DFT results

Task: estimate the WC result for trigonal ordered Sn0.25Si0.25Ge0.5 (P3m1) (+3% biaxial strain in the (0001) plane).
Answer: density of states within about 0.2 eV of the Fermi level 0.086 states/eV per atom

Task: estimate the v2-sregTM result for HfSeTe (P3m1).
Answer: density of states within about 0.2 eV of the Fermi level 0.124 states/eV per atom

Q: What does SCAN give for hexagonal Nb5CN4 (P-6m2)?
A: The density of states within about 0.2 eV of the Fermi level is 0.295 states/eV per atom.

Task: estimate the mBEEF result for cubic RhPdCuAl (F-43m).
Answer: density of states within about 0.2 eV of the Fermi level 0.313 states/eV per atom and mean Fermi velocity 5.823 10⁵ m/s

Q: What does rVV10 give for rhombohedral TiMoS4 (R3m) (-2.4% uniaxial strain along [1-100], other dimensions held)?
A: The density of states within about 0.2 eV of the Fermi level is 0.290 states/eV per atom, the energy relative to the unstrained cell is 6.045 meV/atom and the uniaxial stress, positive in tension is -4.421 GPa.

Task: estimate the DFT (r2SCAN) result for tetragonal Ti2NbIr (P42/mmc).
Answer: density of states within about 0.2 eV of the Fermi level 1.040 states/eV per atom

Q: What does DFT (PBEsol) give for monoclinic Sc4GeSe2S (P2/m)?
A: The density of states within about 0.2 eV of the Fermi level is 0.399 states/eV per atom, the shear modulus (Hill average) is 57.20 GPa, the Young's modulus (Hill average) is 141.6 GPa, the Poisson's ratio (Hill average) is 0.238, the longitudinal speed of sound in a polycrystal is 5.898 km/s and the transverse speed of sound in a polycrystal is 3.458 km/s.

Q: What does DFT (r2SCAN) give for rhombohedral InAu2Sb (R-3m)?
A: The density of states within about 0.2 eV of the Fermi level is 0.434 states/eV per atom and the mean Fermi velocity is 11.14 10⁵ m/s.

Q: What does DFT (LDA) give for monoclinic W3CuAl2 (P2/m)?
A: The density of states within about 0.2 eV of the Fermi level is 0.509 states/eV per atom.

Task: estimate the r2SCAN+SOC result for tetragonal BaPdInAl2 (I4mm).
Answer: density of states within about 0.2 eV of the Fermi level 0.466 states/eV per atom

Q: What does hybrid DFT (HSE06) give for Ta3GeC (Cmcm)?
A: The density of states within about 0.2 eV of the Fermi level is 0.296 states/eV per atom.

Task: estimate the WC result for LuTiN2 (R-3m).
Answer: density of states within about 0.2 eV of the Fermi level 0.339 states/eV per atom and mean Fermi velocity 5.643 10⁵ m/s

Q: What does r2SCAN-L give for tetragonal ordered Ir3Si0.5Ge0.5 (I-42m) (+2.25% uniaxial strain along [001])?
A: The density of states within about 0.2 eV of the Fermi level is 0.597 states/eV per atom, the energy relative to the unstrained cell is 7.179 meV/atom and the uniaxial stress, positive in tension is 7.085 GPa.

Task: estimate the WC result for orthorhombic RuAu5 (Cmmm).
Answer: density of states within about 0.2 eV of the Fermi level 0.934 states/eV per atom, spin polarisation near the Fermi level -46.05 % and largest spin moment on one atom 1.190 μB

Q: What does LDA (VWN) give for hexagonal Nd2AuZnSi2 (P-6m2) (at 6 GPa)?
A: The density of states within about 0.2 eV of the Fermi level is 4.036 states/eV per atom, the spin polarisation near the Fermi level is 94.05 % and the largest spin moment on one atom is 3.248 μB.

Q: What does hybrid DFT (HSE06) give for Zr3Sn (P63/mmc)?
A: The density of states within about 0.2 eV of the Fermi level is 0.705 states/eV per atom.